Q: What does HSE06 give for the barium-barium pair (Ba_Hf–Ba_Hf) in monoclinic hafnium oxide (#14) (charge -1, spin 1/2, about C1 symmetry, nucleus: Hf with 7 O at 2.07 to 2.32 Å, 3.79 Å from the atom with the most spin) (remark: this charge is never the stable one; the isotropic part lacks core polarization)?
A: The Hf-177 isotropic HFCC is 11.3 MHz and the axial part (A∥ − A_iso)/2 of the ¹⁷⁷Hf hyperfine tensor is 3.97 MHz.